Simulation summary

compound & system & functional & remark & segregation energy from the ninth atomic layer to the second atomic layer (negative if favourable) [eV] \\
\hline
H-passivated Ge(001)-(2×1) & neutral Bi atom on Ge's site, 1.28 nm² cell & rev-vdW-DF2//r2SCAN+rVV10 & r2SCAN+rVV10 missed its lab check; a structure isn't fully relaxed & -0.22 \\